Calculations on InCu₃O₂ (R3̄m, #166) with MACE-MPA-0 (machine-learned potential) yield an elastic stiffness coefficient c11 of 59.36 GPa, an elastic stiffness coefficient c12 of 50.04 GPa, an elastic stiffness coefficient c13 of 29.63 GPa, an elastic stiffness coefficient c33 of 43.09 GPa and an elastic stiffness coefficient c44 of -4.94 GPa.